Simulation summary

## cubic ScNbFe₄ (F4̄3m, cubic)
PET-OMat-S (machine-learned potential) results
shear modulus (Hill average): 61.39 GPa
Young's modulus (Hill average): 160.5 GPa
elastic constant C11: 204.1 GPa
elastic constant C12: 106.1 GPa
elastic constant C44: 71.37 GPa
Poisson's ratio (Hill average): 0.307